When La4Mg3Ga in R-3m is calculated with DFT-PBEsol, the density of electronic states g(E) within roughly 0.2 eV on either side of the Fermi level is 1.002 states/eV per atom, the GH is 22.95 GPa, the isotropic Young's modulus in the Voigt–Reuss–Hill (VRH) scheme is 57.92 GPa, the C11 is 82.56 GPa, the C12 is 25.06 GPa and the C13 is 14.40 GPa.

When MoMn2Al in Fm-3m ((001) plane strained biaxially by -3%) is calculated with DFT-PBEsol, the density of electronic states g(E) within roughly 0.2 eV on either side of the Fermi level is 0.819 states/eV per atom, the average vF is 2.438 10⁵ m/s, the spin polarization around the Fermi energy is -58.90 %, the highest spin moment of any atom is 0.595 μB, the E_strained − E_unstrained is 28.16 meV per atom and the average in-plane stress (σxx + σyy)/2 (tensile > 0) is -12.16 GPa.

We ran DFT-HSE06 on MoGaB4 in Immm and found that its density of electronic states g(E) within roughly 0.2 eV on either side of the Fermi level is 0.304 states/eV per atom.

We ran rev-vdW-DF2 on NbTi2Ru in P4/mmm and found that its density of electronic states g(E) within roughly 0.2 eV on either side of the Fermi level is 0.921 states/eV per atom and its average vF is 4.057 10⁵ m/s.

When CaAg4Sb2 in R-3m is calculated with optB88-vdW, the density of electronic states g(E) within roughly 0.2 eV on either side of the Fermi level is 0.168 states/eV per atom.

We ran DFT (LDA) on MgScPt in Cmcm (biaxially strained by -4.5% in the (001) plane, cell otherwise fixed) and found that its density of electronic states g(E) within roughly 0.2 eV on either side of the Fermi level is 0.614 states/eV per atom.

We ran AM05 on CoGeSi in P21/m and found that its density of electronic states g(E) within roughly 0.2 eV on either side of the Fermi level is 0.295 states/eV per atom.

We ran r2SCAN+rVV10 on Cu3Si (tricopper silicide) in P63/mmc and found that its density of electronic states g(E) within roughly 0.2 eV on either side of the Fermi level is 0.248 states/eV per atom and its structural energy difference relative to the I4/mmm form is -11.86 meV per atom.